Simulation summary

zinc-blende gallium arsenide, -4.5% biaxial strain in the (111) plane; r²SCAN+rVV10; direction-averaged hole mass m$_{h}$ (harmonic mean) 0.148 m_0; total energy per atom referenced to zero strain 55.59 meV/atom; average in-plane normal stress (+ tensile, − compressive) -9.414 GPa; vs lab value: unstrained GaAs (F-43m): hole mass 0.5 m_e (298 K)
zinc-blende CdTe (F-43m); DFT-PBEsol; direction-averaged hole mass m$_{h}$ (harmonic mean) 0.136 m_0; isotropic shear modulus μ (Hill approximation) 14.03 GPa; E$_{Hill}$ 37.82 GPa; C$_{11}$ 52.83 GPa; C$_{12}$ 35.84 GPa; vs lab value: hole mass 0.66 m_e (zincblende), shear modulus 14.2 GPa, Young's modulus 37 GPa (zincblende), C11 56.2 GPa (zinc blende, 77 K), C12 36.1 GPa
ordered In$_{0.5}$Al$_{0.5}$P (P-4m2, No. 115); optB88-vdW; direction-averaged hole mass m$_{h}$ (harmonic mean) 0.239 m_0
zinc-blende aluminum phosphide (F-43m, No. 216); DFT-PBEsol; direction-averaged hole mass m$_{h}$ (harmonic mean) 0.343 m_0; isotropic shear modulus μ (Hill approximation) 45.99 GPa; E$_{Hill}$ 117.3 GPa; C$_{11}$ 128.3 GPa; C$_{12}$ 66.18 GPa
zinc-blende boron arsenide; DFT-PBEsol; direction-averaged hole mass m$_{h}$ (harmonic mean) 0.231 m_0
rock-salt cesium fluoride, at 1 GPa; DFT-PBEsol; direction-averaged hole mass m$_{h}$ (harmonic mean) 1.696 m_0; isotropic shear modulus μ (Hill approximation) 11.62 GPa; E$_{Hill}$ 31.00 GPa; C$_{11}$ 61.62 GPa; C$_{12}$ 15.96 GPa; vs lab value: CsF (NaCl structure, Fm-3m) at ambient pressure: shear modulus 9.61 GPa (polycrystal, 298 K, Voigt-Reuss-Hill average of single-crystal constants, from single-crystal elastic constants), Young's modulus 25.41 GPa (polycrystal, 298 K, Voigt-Reuss-Hill average of single-crystal constants, from single-crystal elastic constants), C11 44.06 GPa (single crystal, 298 K, adiabatic, ultrasonic), C12 13.8 GPa
Al$_{3}$AsSb$_{2}$ (P3m1, No. 156); WC; direction-averaged hole mass m$_{h}$ (harmonic mean) 0.177 m_0
ordered Cs$_{0.75}$K$_{0.25}$F (Pm-3m, No. 221); PBE+D3(BJ) (remark: doubtful); direction-averaged hole mass m$_{h}$ (harmonic mean) 1.899 m_0
magnesium cyanamide (MgCN$_{2}$) (R-3m, No. 166), -1.2% biaxial strain in the (0001) plane; DFT-PBE; direction-averaged hole mass m$_{h}$ (harmonic mean) 1.237 m_0; total energy per atom referenced to zero strain 1.762 meV/atom; average in-plane normal stress (+ tensile, − compressive) -2.072 GPa
GaBAs$_{2}$ (P-4m2, No. 115); DFT-PBEsol; direction-averaged hole mass m$_{h}$ (harmonic mean) 0.159 m_0; isotropic shear modulus μ (Hill approximation) 67.15 GPa; E$_{Hill}$ 163.6 GPa; C$_{11}$ 193.1 GPa; C$_{12}$ 29.19 GPa
CuAu-ordered In$_{0.5}$Ga$_{0.5}$P (P-4m2, No. 115), +2% biaxial strain in the (001) plane, other dimensions held; DFT-PBEsol; direction-averaged hole mass m$_{h}$ (harmonic mean) 0.132 m_0; total energy per atom referenced to zero strain 8.827 meV/atom; average in-plane normal stress (+ tensile, − compressive) 3.023 GPa
lithium arsenide (Li$_{3}$As) (P6$_{3}$/mmc, No. 194), on the lattice of Li3P; PBEsol+SOC; direction-averaged hole mass m$_{h}$ (harmonic mean) 0.473 m_0
AlBN$_{2}$ (P-4m2, No. 115); optB88-vdW (remark: doubtful); direction-averaged hole mass m$_{h}$ (harmonic mean) 0.732 m_0
NaNbN$_{2}$ (R-3m, No. 166); DFT (LDA); direction-averaged hole mass m$_{h}$ (harmonic mean) 0.304 m_0
cadmium cyanamide (CdCN$_{2}$) (R-3m, No. 166); BLYP (remark: doubtful); direction-averaged hole mass m$_{h}$ (harmonic mean) 0.775 m_0
α-lithium oxide; DFT (LDA); direction-averaged hole mass m$_{h}$ (harmonic mean) 1.332 m_0